Calculated properties

Q: What does DFT (r2SCAN) give for cubic K3Sb (Fm-3m)?
A: The calculated density is 2.63 g/cm3, the formation energy ΔE_cp relative to the most competing phases is 15 meV/atom and the atomization energy per atom is 1.82 eV per atom.
Measurements on K3Sb (Fm-3m) find a density of 2.59 g/cm³ (cubic, BiF3 type, X-ray density).

Q: What does DFT-PBE give for YCo3B2 (P6/mmm)?
A: The formation enthalpy is -0.49 eV per atom.

Task: estimate the r2SCAN+U result for trigonal CoBaIO₆ (P3̄1c).
Answer: computed smallest valence-to-conduction band separation at the same k-point 2.97 eV

Task: estimate the DD-RSH-CAM result for tetragonal AlLiH₄ (I4₁/a).
Answer: computed electronic band gap 6.25 eV

Q: What does DFT (r2SCAN) give for Pt2RhSi (P4/mmm) (no spin)?
A: The modulus of rigidity is 112 GPa and the E-modulus is 294 GPa.

Task: estimate the rev-vdW-DF2 result for rhombohedral PbGeBr₆ (R3̄).
Answer: formation enthalpy -0.56 eV per atom

Q: What does r2SCAN+U give for tetragonal MnAs₂O₄ (I4̄)?
A: The formation enthalpy is -1.51 eV per atom.

Task: estimate the r2SCAN+rVV10 result for triclinic PdS₂Br₆ (P1̄).
Answer: average volume per atom 28.3 Å^3/atom

Task: estimate the DFT (r2SCAN) result for tetragonal Ga₄PtIrLi (P4/mmm).
Answer: calculated density 10.46 g/cm3, atomization energy per atom 4.24 eV per atom and N(E_F) 0.365 per eV per atom

Task: estimate the r2SCAN+rVV10 result for CsBiTe4 (P4/nbm).
Answer: calculated density 6.15 g/cm3, atomization energy per atom 2.68 eV per atom and N(E_F) 0.10 per eV per atom

Q: What does DFT (r2SCAN) give for ZrRhB (P63/mmc)?
A: The average volume per atom is 14.5 Å^3/atom.

Task: estimate the G0W0 with spin-orbit coupling result for orthorhombic Tl₂BrCl (Amm2).
Answer: computed electronic band gap 3.41 eV

Task: estimate the DFT (r2SCAN) result for cubic GaLiK₂F₆ (Fm3̄m).
Answer: average volume per atom 12.4 Å^3/atom

Q: What does DFT-PBE give for hexagonal Nb₂As (P6₃/mmc)?
A: The net spin moment is 0.00 μB/atom.

Task: estimate the r2SCAN+rVV10 result for tetragonal FeCsCl₄ (I4₁/a).
Answer: calculated density 2.78 g/cm3, formation energy ΔE_cp relative to the most competing phases 26 meV/atom and atomization energy per atom 3.45 eV per atom
When FeCsCl4 (BaSO4 type, Pnma) is measured, the density is 2.74 g/cm³ (single crystal).

Q: What does hybrid DFT (HSE06) give for orthorhombic Cu₂RbCl₃ (Cmcm)?
A: The computed smallest valence-to-conduction band separation at the same k-point is 3.73 eV.

Q: What does r2SCAN+U give for triclinic WCoCdHgO₆ (P1)?
A: The average volume per atom is 14.5 Å^3/atom.

Task: estimate the DFT (r2SCAN) result for orthorhombic BePdTi (Pnma).
Answer: net spin moment 0.15 μB/atom

Task: estimate the r2SCAN+rVV10 result for rhombohedral H₆O₁₃CaS₃ (R3c).
Answer: calculated density 2.24 g/cm3, formation energy ΔE_cp relative to the most competing phases 25 meV/atom and atomization energy per atom 4.24 eV per atom

Q: What does r2SCAN+rVV10 give for triclinic Si₂H₄O₂Cl₂ (P1)?
A: The formation enthalpy is -1.18 eV per atom.

Q: What does hybrid DFT (HSE06) give for cubic LiRbSiF₆ (F4̄3m)?
A: The computed electronic band gap is 9.98 eV.

Q: What does r2SCAN+U give for LaFeRuO6 (P21/m)?
A: The calculated density is 5.66 g/cm3 and the N(E_F) is 0.31 per eV per atom.

Q: What does DFT (r2SCAN) give for rhombohedral CsGeCl₃?
A: The incompressibility is 12 GPa.

Q: What does r2SCANh give for tetragonal Th₂SbON (I4̄m2)?
A: The computed smallest valence-to-conduction band separation at the same k-point is 1.22 eV, the calculated density is 9.68 g/cm3 and the formation energy ΔE_cp relative to the most competing phases is -69 meV/atom.
As measured, Th2SbON ((Na0.25Bi0.75)2O2Cl type, I4/mmm) has a density of 9.76 g/cm³ (oxygen saturated, X-ray density).